With DD-PBE0, we obtain for Cl on O's site in amorphous InGaZnO4 (cooled at 270 K/ps) (at an O site originally bonded to Ga at 1.84 Å, Zn at 2.05 Å, In at 2.14 Å, Zn at 2.18 Å) (remark: a learned potential made the glass; not checked against measurements; one site in one model) a (+1/-1) level's depth below the conduction band minimum of -0.03 eV.